Simulation summary

Compound & Space group & Case & Functional & Remark & Result & experiment \\
\hline
Sr₄Fe₂Ga₂O₁₁ (strontium iron gallium oxide) & No. 65 & - & r²SCAN+U & - & D_calc 5.67 g/cm3 & - \\
HgTe (mercury telluride) & No. 62 & - & r²SCAN+rVV10 & the crystal is unstable & energy released on O₂ uptake 3.18 eV per molecule & - \\
MgHf5Te2 & I4/mcm & no spin & r²SCAN+rVV10 & - & D_calc 11.54 g/cm3; E_coh 5.31 eV atom⁻¹; density of states at the Fermi level 0.81 per eV per atom & - \\
BaCo₂Ru₂B₄ (barium cobalt ruthenium boride) & No. 81 & - & GGA-PBE & - & D_calc 7.55 g/cm3; energy above the convex hull of competing phases 84 meV atom⁻¹; E_coh 5.84 eV atom⁻¹; density of states at the Fermi level 0.21 per eV per atom & - \\
TiWP (titanium tungsten phosphide) & No. 62 & - & GGA-PBEsol & - & volume 14.3 Å3/atom & - \\
NiRhO(PO₄) & No. 15 & - & r²SCAN+U & - & total magnetic moment per atom 0.00 μ_B/atom & - \\
Ti₂WAl intermetallic & No. 225 & compare: structure & GGA-PBE & - & equilibrium volume V_0 (GGA-PBE) 16.08 Å3/atom; energy of formation calculated with the PBE functional -0.244 eV atom⁻¹ & - \\
V2NiP & I-42m & - & GGA-PBE & - & total magnetic moment per atom 0.00 μ_B/atom & - \\
K₂Mg₅Pb₃ intermetallic & No. 139 & - & r²SCAN & - & volume 29.8 Å3/atom & - \\
LuRu intermetallic & No. 221 & - & GGA-PBE & - & calculated band gap 0.00 eV & - \\
B1 CaS & - & - & rev-vdW-DF2 & - & D_calc 2.64 g/cm3 & density 2.602 g/cm³ (oldhamite, X-ray) \\
N₂S₄O₄ & No. 1 & - & PBE+D3 & - & volume 17.1 Å3/atom & - \\
Cu2MnTe2 & R-3m & - & r²SCAN+rVV10 & - & max. atomic moment 4.18 μB; μ_0M_s 0.00 T; lowest energy among non-FM spin configurations, referenced to FM -306 meV per magnetic atom & - \\
SrLa2Sc2O7 & I4/mmm & - & r²SCAN & - & E_f -3.65 eV atom⁻¹ & - \\
TmHf₄Ni₅ intermetallic & No. 38 & - & r²SCAN & 4f levels left out & calculated band gap 0.00 eV & - \\
MgMnRhSn intermetallic & No. 119 & - & r²SCAN & - & volume 16.6 Å3/atom & - \\
Dy₃Au₄Si₄ (dysprosium gold silicide) & No. 71 & - & r²SCAN & the crystal is unstable & energy released on O₂ uptake 9.81 eV per molecule & - \\
NaH2P3O6F6 & Pbcn & - & r²SCAN+rVV10 & - & total magnetic moment per atom 0.00 μ_B/atom & - \\
ZrPtSn & P63mc & - & GGA-PBE & - & volume 20.8 Å3/atom & - \\
Mg2Hf2Zr3O12 & P1 & - & GGA-PBE & - & volume 11.8 Å3/atom & - \\
Rb2Zr2O5 & P-6m2 & - & r²SCAN & - & calculated smallest valence-to-conduction band separation at the same k-point 2.66 eV & - \\
Mn₂V₃O₈ (manganese vanadium oxide) & No. 8 & - & r²SCAN+U & - & max. atomic moment 3.94 μB; μ_0M_s 0.00 T; lowest energy among non-FM spin configurations, referenced to FM -6.4 meV per magnetic atom & - \\
Mg₂CrN₃ (magnesium chromium nitride) & No. 36 & - & r²SCAN & - & D_calc 3.37 g/cm3; E_coh 4.40 eV atom⁻¹ & - \\
FeO₂ (iron oxide) & No. 61 & - & r²SCAN & - & total magnetic moment per atom 0.00 μ_B/atom & - \\